Formula & Case & Functional & Remark & Shortest bond length Ga-As [Å] & Longest bond length Ga-As [Å] & Bond length Ga-O (to the adsorbate) [Å] \\
\hline
clean (110) surface of GaAs & surface Ga atom (bonded to 3 As, and to O of the adsorbate; 0.4 Å below the adsorbate-free surface's top heavy atom) beside intact adsorbed RuO4, surface coverage 0.74 nm⁻² & r²SCAN+rVV10 & partly dissociated, with a bond stretched by over 18%; a bond of the surface opens & 2.43 & 2.45 & 1.89 \\